DFT results

Compound  Space group  Functional  Electron effective mass [m₀]
KLuS2  #166  r2SCAN+SOC  0.50